Ca2ScRh7P3 (I-4m2), neutral phosphorus vacancy defect (v_P) (5-fold site), 26 atoms/cell by TASK -> density of states within about 0.4 eV of the Fermi level 0.568 states/eV per atom
AcYTl2Se4 (P2/m) by r²SCAN -> lattice constant a 7.584 Å, lattice constant b 4.366 Å, lattice constant c 8.107 Å
ordered Hf0.5Zr0.5SnSe4 (P3m1) by HISS -> calculated widest gap near the Fermi level 1.393 eV, calculated gap between filled and empty levels 1.393 eV
PdNiSn4 (P21/c), (001) surface, 10.2 Å film by HSE06 (remark: doubtful: it includes the strain energy of another functional's geometry) -> surface energy 0.46 J/m²